[GGA-PBEsol] Ti3C2Si (P63/mmc), aluminum at the titanium position (Al_Ti) (6-fold site), 1 of 24 replaced: substitution energy = 2.97 eV
[r2SCAN meta-GGA] SnGe2 (I41/amd), arsenic at the tin position (As_Sn), 1 of 10 replaced: substitution energy = 0.34 eV
[BEEF-vdW] Hf3Ge3N8 (C2), Al substituting for Ge (site 1 of 2), 1 in 6 (remark: doubtful: it includes the strain energy of another functional's geometry): substitution energy = -1.49 eV
[r2SCAN+rVV10] HfSn3S2Se6 (P2/m), chlorine at the sulfur position (Cl_S), 1 of 4 replaced: substitution energy = -0.63 eV
[r2SCAN+D3(BJ)-ATM] Zr3N4 (R-3m), carbon at the nitrogen position (C_N) (3-fold site), 1 of 28 replaced: substitution energy = 3.29 eV
[r2SCAN+D3(BJ)] V2NAs (P63/mmc), Nb substituting for V, 1 in 16: substitution energy = 0.22 eV
[HSE06 hybrid DFT] LiNbO3-type ZnTiO3 (R3c), Mg substituting for Zn, 1 in 8 (remark: doubtful: it includes the strain energy of another functional's geometry): substitution energy = -2.84 eV
[GGA-PBEsol] Sr2CuO2Cl (R-3m), nitrogen at the oxygen position (N_O), 1 of 8 replaced: substitution energy = 4.70 eV
[SOGGA] ZrFeNi4 (F-43m), Cu substituting for Ni, 1 in 16 (remark: doubtful: it includes the strain energy of another functional's geometry): substitution energy = 0.45 eV
[TM] WAl5 (P6322), rhenium at the aluminum position (Re_Al) (site 3 of 3), 1 of 30 replaced (remark: doubtful: it includes the strain energy of another functional's geometry): substitution energy = 0.78 eV
[optPBE-vdW] HfPtNiZn (I-4m2), Zr substituting for Hf, 1 in 8 (remark: doubtful: it includes the strain energy of another functional's geometry): substitution energy = 0.09 eV
[r2SCAN meta-GGA] stannite-type Cu2CdGeTe4, selenium at the cadmium position (Se_Cd), 1 of 4 replaced: substitution energy = 2.04 eV
[SevenNet-l3i5+D3(BJ) (machine-learned potential)] Cd3Hg4STe6 (P1), indium at the mercury position (In_Hg) (site 2 of 4), 1 of 8 replaced: substitution energy = -0.41 eV
[GGA-PBEsol] LaAg8Cu4 (C2/m), palladium at the silver position (Pd_Ag) (14-fold site), 1 of 16 replaced: substitution energy = -0.55 eV
[r2SCAN+D3(BJ)-ATM] Ag2GaBO4 (I-4), cadmium at the gallium position (Cd_Ga), 1 of 5 replaced: substitution energy = 3.46 eV
[AM05] AgInSn2 (P4/mmm), Pb substituting for Ag, 1 in 9 (remark: doubtful: it includes the strain energy of another functional's geometry): substitution energy = 0.42 eV
[r2SCAN meta-GGA] CaPdF4 (I4/mcm), scandium at the calcium position (Sc_Ca), 1 of 4 replaced: substitution energy = -0.45 eV
[SevenNet-l3i5 (machine-learned potential)] chalcopyrite ZnGeAs2, nickel at the germanium position (Ni_Ge), 1 of 8 replaced: substitution energy = 0.75 eV
[PET-MAD-S 1.6 (machine-learned potential)] Ti3TaIn2C2 (P3m1), zirconium at the tantalum position (Zr_Ta), 1 of 4 replaced: substitution energy = -0.49 eV
[DFT-LDA] Na3InP2O8 (C2/m), N substituting for O (site 3 of 3), 1 in 24 (remark: doubtful: it includes the strain energy of another functional's geometry): substitution energy = 4.95 eV
[GGA-PBEsol] Zn5SSe2Te2 (I-4m2), Au substituting for Zn (next to 4 Te), 1 in 15: substitution energy = 1.30 eV
[vdW-DF] Pb2SSe (Pm), chlorine at the sulfur position (Cl_S) (site 2 of 3), 1 of 6 replaced (remark: doubtful: it includes the strain energy of another functional's geometry): substitution energy = -0.36 eV
[GGA-PBEsol] CaLaFeSnO6 (Pc), chlorine at the oxygen position (Cl_O) (site 6 of 6), 1 of 24 replaced (remark: not the ground state): substitution energy = 2.46 eV
[PET-OMat-S+D3(BJ) (machine-learned potential)] MgHg3Zn2S6 (Cm), arsenic at the sulfur position (As_S) (next to 2 Hg and 2 Zn), 1 of 18 replaced: substitution energy = 1.83 eV
[r2SCAN+rVV10] Co2Hf3Ge4 (C2/m), gallium at the germanium position (Ga_Ge) (3-fold site), 1 of 16 replaced (remark: doubtful: it includes the strain energy of another functional's geometry): substitution energy = -0.55 eV
[HSE06 hybrid DFT] ScTl2BiS4 (P2/m), lead at the bismuth position (Pb_Bi), 1 of 4 replaced (remark: doubtful: it includes the strain energy of another functional's geometry): substitution energy = 0.71 eV
[N12] MgCd5SeTe5 (Pm), phosphorus at the selenium position (P_Se), 1 of 4 replaced (remark: doubtful: it includes the strain energy of another functional's geometry): substitution energy = 1.97 eV
[optPBE-vdW] Zr2SnPtSe8 (P3m1), arsenic at the selenium position (As_Se) (site 3 of 8), 1 of 32 replaced: substitution energy = 1.84 eV
[MACE-MPA-0 (machine-learned potential)] ScNi6Ge4 (P-6m2), silicon at the germanium position (Si_Ge) (9-fold site), 1 of 12 replaced: substitution energy = -0.87 eV
[vdW-DF-C09] LaAuCu4 (F-43m), silver at the gold position (Ag_Au), 1 of 4 replaced (remark: doubtful: it includes the strain energy of another functional's geometry): substitution energy = 0.68 eV
[r2SCAN meta-GGA] Sc2IrAg (P4/mmm), Ru substituting for Ir, 1 in 8: substitution energy = 0.89 eV
[r2SCAN meta-GGA] Ta2O5 (Cmmm), chromium at the tantalum position (Cr_Ta), 1 of 8 replaced: substitution energy = 5.07 eV